Simulation summary

Formula	Space group	Case	Theory	Remark	Result
Mo₃Al	Pm3̄n, no. 223	Mo_Al–V_Al defect complex	RPBE	the same calculation in r2SCAN missed its lab check on diffusion in compounds	effective defect formation energy in the stoichiometric compound at 300 °C 4.14 eV
Cu₂Al₃	P3̄m1, no. 164	V_Cu-V_Al divacancy	r2SCAN	this method missed its lab check on diffusion in compounds; its lowest form is 2 × Cu vacancy plus Cu on Al's site	effective defect formation energy in the stoichiometric compound at 300 °C 0.58 eV
Zr₄Al₃	P6/mmm, no. 191	vacant Al site	RPBE	the same calculation in r2SCAN missed its lab check on diffusion in compounds	effective defect formation energy in the stoichiometric compound at 300 °C 1.91 eV
the Al adatom on Al-terminated CsCl-type OsAl(111)	-	ideal cut, lowest-energy termination	RPBE	not checked against measurements; this ideal face wouldn't be stable in equilibrium; uses lower magnetic states in which it wasn't relaxed	effective formation energy, measured from the perfectly stoichiometric bulk crystal at 300 °C -0.81 eV
Cu adatom on CuAl(111̄) (C2/m, Al termination)	-	top atoms shifted to the lowest form found in the cut's own cell, cell with β = 125°	r2SCAN	not checked against measurements; its lowest form is Cu on Al's site plus Al adatom; a lower form of the defect may exist; this form of the face wouldn't be stable in equilibrium	effective formation energy, measured from the perfectly stoichiometric bulk crystal at 300 °C 0.51 eV
single Si adatom on the mixed Si/V-terminated C40-VSi₂(112̄0) surface	-	ideal cut, lowest-energy termination	RPBE	not checked against measurements; uses lower magnetic states in which it wasn't relaxed; this ideal face wouldn't be stable in equilibrium	effective formation energy, measured from the perfectly stoichiometric bulk crystal at 300 °C -0.22 eV
Ru₂Si	Pnma, no. 62	Ru_Si–V_Si defect complex	RPBE	the same calculation in r2SCAN missed its lab check on diffusion in compounds; its lowest form is Ru vacancy plus 2 × Ru on Si's site	effective defect formation energy in the stoichiometric compound at 300 °C 2.97 eV
Al surface vacancy on Al₈Mo₃(201) (C2/m, Al-terminated)	-	top atoms shifted to the lowest form found in the cut's own cell, cell with β = 101°	RPBE	not checked against measurements; its lowest form is 3 × Al vacancy plus 2 × Al adatom; a lower form of the defect may exist; may depend on the cell's size; this form of the face wouldn't be stable in equilibrium	effective formation energy, measured from the perfectly stoichiometric bulk crystal at 300 °C -0.15 eV
Rh₂Si	Pnma, no. 62	V_Rh-V_Si divacancy	r2SCAN	this method missed its lab check on diffusion in compounds	effective defect formation energy in the stoichiometric compound at 300 °C 2.72 eV
Al vacancy on Al/Y-terminated C15 Al2Y(110)	-	ideal cut, lowest-energy termination	PBEsol	not checked against measurements; its lowest form is Y vacancy plus Y on Al's site; this ideal face wouldn't be stable in equilibrium	effective formation energy, measured from the perfectly stoichiometric bulk crystal at 300 °C 0.67 eV
Al adatom on Al-terminated θ-CuAl2(211)	-	ideal cut, lowest-energy termination	RPBE	not checked against measurements; this ideal face wouldn't be stable in equilibrium	effective formation energy, measured from the perfectly stoichiometric bulk crystal at 300 °C 0.18 eV
the Sc vacancy on Al/Sc-terminated L12 Al3Sc(211)	-	ideal cut, lowest-energy termination	PBEsol	not checked against measurements	effective formation energy, measured from the perfectly stoichiometric bulk crystal at 300 °C 0.57 eV
the Si vacancy on Si-terminated CrB-type YSi(110)	-	ideal cut, lowest-energy termination	RPBE	not checked against measurements; uses lower magnetic states in which it wasn't relaxed; this ideal face wouldn't be stable in equilibrium	effective formation energy, measured from the perfectly stoichiometric bulk crystal at 300 °C 0.31 eV
Si adatom on a MnP-type RhSi(011) surface whose outermost layer is silicon	-	ideal cut, lowest-energy termination	PBEsol	not checked against measurements	effective formation energy, measured from the perfectly stoichiometric bulk crystal at 300 °C 0.53 eV
titanium trialuminide	I4/mmm, no. 139	native Al interstitial, D022 structure	PBEsol	not checked against measurements	effective defect formation energy in the stoichiometric compound at 300 °C 2.33 eV
TiSi	Pnma	Ti on Si's site paired with one Si vacancy	PBEsol	the same calculation in r2SCAN missed its lab check on diffusion in compounds	effective defect formation energy in the stoichiometric compound at 300 °C 4.85 eV
purple gold	Fm3̄m, no. 225	native Al interstitial	r2SCAN	not checked against measurements	effective defect formation energy in the stoichiometric compound at 300 °C 1.49 eV
Ti adatom on Al/Ti-terminated L10 TiAl(101)	-	ideal cut	PBEsol	not checked against measurements; uses lower magnetic states in which it wasn't relaxed	effective formation energy, measured from the perfectly stoichiometric bulk crystal at 300 °C 1.22 eV
Al₂Ca	Fd3̄m, no. 227	native Al interstitial	r2SCAN	not checked against measurements	effective defect formation energy in the stoichiometric compound at 300 °C 3.02 eV
Al surface vacancy on AuAl(001) (P21/m, Al-terminated)	-	ideal cut, lowest-energy termination, cell with β = 92°	PBEsol	not checked against measurements; its lowest form is 2 × Al vacancy plus Al on Au's site plus Au on Al's site plus Al adatom; a lower form of the defect may exist; may depend on the cell's size; may not be converged with the cell's size; this ideal face wouldn't be stable in equilibrium	effective formation energy, measured from the perfectly stoichiometric bulk crystal at 300 °C -0.11 eV
niobium trialuminide	I4/mmm, no. 139	V_Al-V_Nb divacancy, D022 structure	PBEsol	the same calculation in r2SCAN missed its lab check on diffusion in compounds	effective defect formation energy in the stoichiometric compound at 300 °C 3.49 eV
cobalt disilicide	Fm3̄m, no. 225	native Si interstitial	RPBE	not checked against measurements; its lowest form is Si on Co's site plus Co interstitial	effective defect formation energy in the stoichiometric compound at 300 °C 1.27 eV; E_b (Si on Co's site and Co interstitial, isolated defects minus complex) -0.12 eV
lutetium vacancy at the aluminum-terminated (111) face of Al₂Lu in the C15 structure	-	ideal cut, lowest-energy termination	RPBE	not checked against measurements	effective formation energy, measured from the perfectly stoichiometric bulk crystal at 300 °C 2.40 eV
Al6Re	Cmcm	Al on Re's site paired with one Re vacancy	RPBE	the same calculation in r2SCAN missed its lab check on diffusion in compounds	effective defect formation energy in the stoichiometric compound at 300 °C 2.07 eV